HSE06 hybrid DFT gives Ta$_2$Mo$_3$ (space group R-3m, no. 166) (remark: without LO-TO splitting) a highest-frequency Γ mode without LO–TO splitting of 256 cm^-1.
PET-OMat-S (machine-learned potential) predicts that ZrRuGa (space group P-62m, no. 189) (remark: without LO-TO splitting) has a highest-frequency Γ mode without LO–TO splitting of 267 cm^-1.